Task: estimate the DFT-r2SCAN result for Cu7Pd6 (space group I4/mmm, No. 139).
Answer: bulk modulus 173 GPa

Task: estimate the r2SCAN+D4 result for Bi2SSe2 (space group R-3m, No. 166).
Answer: bulk modulus 31 GPa